First-principles data

DFT-r2SCAN run on Y5Ta2O12 (#12), (001) facet, terminated by 2 O over Y and, on the other side, terminated by Y over 2 O finished: average surface formation energy = 1.24 J/m^2, average isotropic surface stress (positive = tensile) = -0.6 N/m
DFT-r2SCAN run on Ba4InIr3O12 (#12), (001) facet, terminated by In over O and, on the other side, terminated by O over BaO2 finished: average surface formation energy = 1.11 J/m^2, average isotropic surface stress (positive = tensile) = 0.8 N/m
DFT-r2SCAN run on Ti8CN7 (#225), (100) facet, terminated by Ti4CN3 over Ti4N4 and, on the other side, terminated by Ti4N4 over Ti4CN3 finished: average surface formation energy = 1.50 J/m^2, average isotropic surface stress (positive = tensile) = 3.9 N/m
DFT-r2SCAN run on MgSiAsP (#9), (001) facet, terminated by half a plane of AsP over MgSi finished: average surface formation energy = 1.09 J/m^2, filled surface-state level above E_v = 0.70 eV, bulk CBM minus lowest unoccupied surface-state energy = 0.41 eV, average isotropic surface stress (positive = tensile) = 1.2 N/m
DFT-r2SCAN run on Mg8AgZn2 (#12), (100) facet, terminated by half a plane of Mg over Mg and Ag and, on the other side, terminated by half a plane of Mg over Mg and MgZn finished: average surface formation energy = 0.78 J/m^2, average isotropic surface stress (positive = tensile) = 0.9 N/m
DFT-r2SCAN run on TiCr3Al2C2 (#156), (10-10) facet, terminated by Al (out of Cr2Al) over TiCr (out of TiCrAl) and 2 C and, on the other side, terminated by Al (out of TiCrAl) over 2 Cr (out of Cr2Al) and 2 C finished: average surface formation energy = 1.95 J/m^2, average isotropic surface stress (positive = tensile) = 1.0 N/m
DFT-r2SCAN run on ZnO (#186), (10-10) facet, terminated by Zn2O2 over Zn3O3 and, on the other side, terminated by Zn3O3 over Zn3O3 finished: average surface formation energy = 1.44 J/m^2, filled surface-state level above E_v = 0.86 eV, average isotropic surface stress (positive = tensile) = -0.7 N/m
DFT-r2SCAN run on VMn2NiP2 (#26), (001) facet, terminated by V over Mn and, on the other side, terminated by Mn over Ni finished: average surface formation energy = 1.80 J/m^2, average isotropic surface stress (positive = tensile) = -1.2 N/m
DFT-r2SCAN run on RuGa3 (#136), (001) facet, terminated by RuGa over Ga and, on the other side, terminated by Ga over Ga finished: average surface formation energy = 1.68 J/m^2, average isotropic surface stress (positive = tensile) = 0.5 N/m
DFT-r2SCAN run on AuInCr4S8 (#216), (100) facet, terminated by half a plane of Au over 2 S finished: average surface formation energy = 0.54 J/m^2, filled surface-state level above E_v = 0.16 eV, average isotropic surface stress (positive = tensile) = 0.2 N/m
DFT-r2SCAN run on Sr3IrO6 (#148), (11-20) facet, terminated by SrO (out of SrO2) over SrO2, 2 O, 2 Ir, 2 O, SrO2, SrO2 and 2 Sr and, on the other side, terminated by O (out of SrO2) over 2 Sr finished: average surface formation energy = 0.93 J/m^2, filled surface-state level above E_v = 0.32 eV, average isotropic surface stress (positive = tensile) = 0.5 N/m
r2SCAN+rVV10 run on La3Pt3Bi4 (#220), (110) facet, terminated by 2 Bi over LaPt and, on the other side, terminated by LaPt over Bi finished: average surface formation energy = 1.06 J/m^2, average isotropic surface stress (positive = tensile) = 0.7 N/m